Formula, Space group, System, Method, Remark, Result
tetragonal Sn₆GaBi, "P4/mmm, #123", -, GAM, -, optical reflectance for 589 nm light 89.74 %; index of refraction at 589 nm 1.395; k at 589 nm 6.975; index of refraction at 193 nm 0.144; k at 193 nm 2.134
tetragonal SnTiO₃, -, -, G0W0+BSE, -, optical reflectance for 589 nm light 17.48 %; index of refraction at 589 nm 2.437
NiAl6, R-3, -, PBEsol, -, optical reflectance for 589 nm light 73.60 %; index of refraction at 589 nm 2.978; k at 589 nm 5.413; index of refraction at 193 nm 0.379; k at 193 nm 2.367
Mg2CuF8, C2/m, -, PBEsol, doubtful, optical reflectance for 589 nm light 17.50 %; k at 589 nm 1.000
tetragonal IrSn₄, "P4/nbm, #125", -, r2SCAN, -, optical reflectance for 589 nm light 61.85 %; index of refraction at 589 nm 3.560; k at 589 nm 4.066; index of refraction at 193 nm 0.827; k at 193 nm 2.444
In2SnSiO6, P31m, -, HSE06+BSE, -, optical reflectance for 589 nm light 13.26 %; index of refraction at 589 nm 2.145
tetragonal SnPbSeTe, "I-4m2, #119", -, rSCAN, -, optical reflectance for 589 nm light 62.58 %; index of refraction at 589 nm 5.225; k at 589 nm 4.135; index of refraction at 193 nm 1.221; k at 193 nm 1.249
tetragonal Ti₄NbVSi₄, "P4/m, #83", -, revTPSS, -, optical reflectance for 589 nm light 51.07 %; index of refraction at 589 nm 3.366; k at 589 nm 2.907; index of refraction at 193 nm 1.954; k at 193 nm 2.415
orthorhombic ZnCdSe₂, "Pmn2₁, #31", -, r2SCAN, "doubtful: the k-mesh, or the interpolation on it, may be too coarse", optical reflectance for 589 nm light 21.04 %; index of refraction at 589 nm 2.671; k at 589 nm 0.233
Mo4W2Si3, C2, -, mBEEF, -, optical reflectance for 589 nm light 54.24 %; index of refraction at 589 nm 4.817; k at 589 nm 2.876; index of refraction at 193 nm 1.293; k at 193 nm 2.598
hexagonal Hf₃Zr₃CoAl₂, "P-62m, #189", -, r2SCAN, -, optical reflectance for 589 nm light 54.41 %; index of refraction at 589 nm 3.359; k at 589 nm 3.235; index of refraction at 193 nm 1.303; k at 193 nm 2.022
tetragonal PdAu₃Cu₄Sn₄, "I4mm, #107", -, r2SCAN, -, optical reflectance for 589 nm light 72.18 %; index of refraction at 589 nm 1.917; k at 589 nm 4.366; index of refraction at 193 nm 1.049; k at 193 nm 1.806
tetragonal V₄GaPb, "P4/mmm, #123", -, PBEsol, -, optical reflectance for 589 nm light 53.72 %; index of refraction at 589 nm 4.302; index of refraction at 193 nm 1.432; k at 193 nm 2.576
hexagonal HfPtAl, "P-62m, #189", -, rMGGAC, "doubtful: the cells may differ in a second way, such as a distortion that only some of them made, so their differences needn't come from the stated change", optical reflectance for 589 nm light 53.99 %; index of refraction at 589 nm 4.381; k at 589 nm 3.022; index of refraction at 193 nm 1.717; k at 193 nm 2.015
monoclinic Pd₃Si₄, "C2/m, #12", -, PBEsol, -, optical reflectance for 589 nm light 53.79 %; index of refraction at 589 nm 3.254; k at 589 nm 3.174; k at 193 nm 2.200
monoclinic KAlS₂, "C2/c, #15", -, HSE06+BSE, -, optical reflectance for 589 nm light 12.12 %; index of refraction at 589 nm 2.068
Al5Ga3Ge4O20, P1, -, PBEsol, -, optical reflectance for 589 nm light 8.897 %; index of refraction at 589 nm 1.850; k at 589 nm 0.000; index of refraction at 193 nm 2.031; k at 193 nm 0.467
tetragonal Cu₂SeTe, "I-42d, #122", -, r2SCAN, -, optical reflectance for 589 nm light 80.12 %; index of refraction at 589 nm 0.299; k at 589 nm 2.083; index of refraction at 193 nm 1.580; k at 193 nm 1.711
cubic Li₈Rh₄AlGa₃, "P-43m, #215", -, PBEsol, -, optical reflectance for 589 nm light 67.93 %; index of refraction at 589 nm 1.631; k at 589 nm 3.663; k at 193 nm 1.113
Hf3Ta3ZrV2, R3, -, r2SCAN, -, optical reflectance for 589 nm light 55.74 %; index of refraction at 589 nm 2.586; k at 589 nm 3.242; index of refraction at 193 nm 1.356; k at 193 nm 2.541
GaN (gallium mononitride), -, "point defect Na_Ga, 1 out of 18", r2SCAN, -, optical reflectance for 589 nm light 12.96 %; index of refraction at 589 nm 2.097; k at 589 nm 0.214; index of refraction at 193 nm 2.712
orthorhombic Hf₃Ir₂PdZnIn₂, "Amm2, #38", -, PBEsol, -, optical reflectance for 589 nm light 50.48 %; index of refraction at 589 nm 3.670; k at 589 nm 2.799; index of refraction at 193 nm 1.351; k at 193 nm 2.266
orthorhombic Rh₄Cu₂Ag₃, "Immm, #71", -, PBEsol, -, optical reflectance for 589 nm light 68.72 %; index of refraction at 589 nm 2.682; k at 589 nm 4.554; index of refraction at 193 nm 0.963; k at 193 nm 1.640
In5BAs6, Pm, -, SCAN+rVV10, -, optical reflectance for 589 nm light 37.74 %; index of refraction at 589 nm 3.785; k at 589 nm 1.191; index of refraction at 193 nm 1.200; k at 193 nm 2.456